ruthenium copper antimonide Ru6Cu3Sb8 [P-3m1] / r2SCAN / net moment 0.03 μB/atom
cesium lanthanum mercury iodide CsLaHgI6 [C2] / r2SCAN+rVV10 / energy of formation -1.22 eV/atom
Y2Cu4Ge3Si [P-4m2] / r2SCAN / energy of formation -0.51 eV/atom
barium lanthanum yttrium selenide Ba3La3YSe8 [R-3m] / r2SCAN+rVV10 / plasma frequency 2.75 eV / rms Fermi velocity 5.55 ×10⁵ m/s / resistivity times mean free path 36.1 ×10⁻¹⁶ Ω m² / lowest plasma frequency 2.74 eV / highest plasma frequency 2.77 eV / resistivity times mean free path along best axis 35.1 ×10⁻¹⁶ Ω m²
K2Mg2TeO6 [C2/m] / r2SCAN / electron density of states mass 0.52 m_e / effective density of conduction states at 300 K 9.4e+18 per cm³ / distance to the next conduction band 2.66 eV / hole mass 5.0 m_e / hole density of states mass 4.7 m_e / effective density of valence states at 300 K 2.6e+20 per cm³
Mg4ZrTa3N8 [R-3m] / r2SCAN / absorption of a small sphere in water (400 to 700 nm) 7.0 μm²/μm³ / absorption of a small sphere in water (700 to 1350 nm) 25 μm²/μm³
Ti5MoRh4 intermetallic [P4/mmm] / r2SCAN / elastic constant (C11) 233 GPa / elastic constant (C12) 227 GPa / elastic constant (C13) 136 GPa / elastic constant (C33) 328 GPa / elastic constant (C44) 49.5 GPa / elastic constant (C66) 56.5 GPa
CaLaPd4Sn2 intermetallic [P-6m2] / r2SCAN / shear modulus 33.5 GPa / Young's modulus 87.6 GPa / Poisson ratio 0.31 / density 8.15 g/cm³ / hydrostatic bulk modulus 70.9 GPa / universal anisotropy index 0.37